{"compound": "CoNiBe2", "space_group": "Fm-3m", "method": "DFT-r2SCAN", "magnetization M [μB/atom]": 0.00}
{"compound": "TlScF4", "space_group": "Cmcm", "method": "r2SCAN0", "magnetization M [μB/atom]": 0.00}